DFT results

Crystal	Symmetry	Case	Functional	Remark	Result
chalcopyrite LiInTe2	I-42d	+2.4% biaxial strain in the (110) plane, other dimensions held	DFT-PBEsol	without LO-TO splitting	ω$_{max}$(Γ) 298 cm^-1
wolframite-type GaTaO4	P2/c	-0.5% uniaxial strain along [100]	DFT-r2SCAN	-	frequency of the lowest Γ-point optical mode (negative values denote imaginary frequencies) 116.1 cm^-1; average ε$_{∞}$ 4.622; long-wavelength refractive index n$_{∞}$ averaged over polarisation directions 2.150
Y2NiMg	P4/mmm	-	DFT (LDA)	-	computed VBM–CBM gap 0.00 eV
ScInGa2N4	P3m1	-	DFT-PBEsol	-	frequency of the lowest Γ-point optical mode (negative values denote imaginary frequencies) 76.21 cm^-1; average κ$_{L}$ at room temperature 46.01 W m-1 K-1; phonon thermal conductivity κ$_{ph}$ in the plane normal to c at room temperature 56.85 W m-1 K-1; c-axis lattice thermal conductivity at room temperature 24.31 W m-1 K-1; directionally averaged lattice thermal conductivity at room temperature without isotope scattering 47.73 W m-1 K-1
LiY$_{2}$AuO$_{2}$Te$_{2}$	P-4m2	-	MACE-MPA-0 (machine-learned potential)	-	formation energy per atom -2.06 eV per atom
TiPtS$_{2}$Se$_{2}$	P3m1	uniaxially strained by -1% along [1-100]	r2SCAN+D3(BJ)	-	computed VBM–CBM gap 0.18 eV
Hf$_{2}$Mo	I4/mmm	-	RPA@PBEsol	doubtful: it includes the strain energy of another functional's geometry	formation energy per atom 0.02 eV per atom
ordered In$_{0.2}$Al$_{0.8}$Sb	Cm	-	DFT-r2SCAN	-	m$_{h}$* (harmonic average over directions) 0.205 m₀